Compound	Case	Theory	Remark	Result
surface-fluorinated monoclinic HfO2(001) bearing 7.6 bridging fluorine atoms per square nanometer	C atom (bonded to 3 F and C; C-F 1.31 to 1.42 Å, C-C 1.55 Å) of intact adsorbed hexafluoroacetylacetone (enol), coverage 0.95 per nm²	HSE06 ΔSCF on r2SCAN+rVV10 geometries	not checked against measurements; one of several forms of this termination; the surface is metastable, as it has a lower form; at best metastable, as a reacted form is lower	C 1s core-electron binding energy shift (ΔCEBE) relative to isolated Hhfac (C attached to 3 F and C, bonds to non-H atoms of 1.34, 1.34, 1.34 and 1.52 Å) -0.61 eV
SiO2(101) (α-cristobalite, single SiOH: 4.9 nm⁻²)	C atom (in C9H17N2Zr; bonded to 3 H and N; one of 4 alike) of the adsorbed product of the step O-H* + ZrCp(NMe2)3 → O-Zr(C5H5)(NMe2)2* + HNMe2, coverage 0.61 per nm²	r2SCAN ΔSCF on r2SCAN+rVV10 geometries	not checked against measurements; the product may have lower forms	shift in C 1s binding energy from that of C bonded to 3 H and N in tris(dimethylamido)cyclopentadienylzirconium vapour 0.38 eV